Computed values

[DFT (r2SCAN)] a Ga vacancy with added 3 H near the interface of pseudomorphic Al0.25Ga0.75N on GaN(0001), 4.2 Å into the Al0.25Ga0.75N from interface 1, the Ga face, (0001), of GaN against Al0.25Ga0.75N (remark: one site in one model; not checked against measurements): binding energy (positive if bound) relative to 3 free H atoms (charge 0 before and after) = 13.84 eV, binding energy (positive if bound) relative to 3 free H atoms (Fermi level at mid-gap of GaN) = 13.60 eV, binding energy (positive if bound) relative to 3 free H atoms (Fermi level at the CBM of GaN) = 10.69 eV
[DFT (PBEsol)] α-cristobalite SiO2(101) with 4.9 single silanols per nm², band of the Si-O stretch of OH bonded to Si (mixed with the motion of the slab's own bonds; the higher in wavenumber of 2 such; one mode per cell) at the reacting site before the step O-HfCl3* + H2O → O-HfCl2(OH)* + HCl (earlier: HfCl4 binds at O-H and loses Cl as HCl), 1.6 nm² cell (remark: not checked against measurements; rough, from few k-points): infrared intensity (per cell, summed over both in-plane directions) = 140 km/mol
[DFT (r2SCAN)] HZO in No. 7, Ta–vacancy complex (TaHf–VO), polar orthorhombic, layer-by-layer Hf/Zr ordering on (001), defect charge -3, O site (nearest neighbors: 2 Zr at 2.04–2.16 Å, 1 Hf at 2.13 Å): Bader charge of O (mean over 2 atoms 3.2 Å from the defect's centre) = -1.34 e, Bader charge of O (mean over 3 atoms 3.5 Å from the defect's centre) = -1.35 e, Bader charge of O (one atom 3.6 Å from the defect's centre) = -1.31 e, Bader charge of O (one atom 3.7 Å from the defect's centre) = -1.29 e, Bader charge of O (one atom 4.0 Å from the defect's centre) = -1.35 e, Bader charge of O (one atom 4.9 Å from the defect's centre) = -1.34 e
[HSE06 + transition-state theory with r²SCAN prefactors] O vacancy with two H inside, in amorphous InGaO (cation ratio In:Ga = 1:1), per-site values, averaged (remark: a learned potential made the glass; not checked against measurements; leaves out hops that are too fast for the theory, which lowers the mean): log10 of the lowest-barrier hop's rate per second (charge 0, H moves among the metals, at 100 °C) = -3.0, log10 of the lowest-barrier hop's rate per second (charge 0, H moves among the metals, at 250 °C) = 1.6, log10 of the lowest-barrier hop's rate per second (charge 0, H moves among the metals, at 400 °C) = 4.1